GaNiZr (P-62m, hexagonal), (10-10) facet, film thickness 17.7 Å by HSE06 => calculated Eg 0.00 eV
Zr₅P₂S₄ (R-3m, rhombohedral), neutral S vacancy (V_{S}) (6-fold site), 33 atoms per supercell by r2SCAN+D3(BJ) => avg. 1NN radial relaxation around the defect (+ outward, − inward) 0.044 Å, greatest distance moved by any host atom 0.099 Å
NbSeTe (R3m, rhombohedral), 2D form, 3L by rVV10 => cleaving energy 0.53 J m⁻²
Cr₄CoCuS₈ (F-43m, cubic), neutral S vacancy (V_{S}) (next to 1 Co and 3 Cr), 28 atoms per supercell by PBEsol+DMFT => maximum PM-phase persistent d-shell moment 3.103 μ_B, maximum equal-time d-shell moment 3.357 μ_B